When monoclinic (P21/c) HfO2 with Mg on 3.12% of the cation sites and Ta on 6.25% of the cation sites (stress-free, one quasi-random Hf29Ta2MgO64 cell) is calculated with PBEsol (remark: not checked against measurements), the energy relative to the polar Pca21 phase is -59.3 meV per formula unit.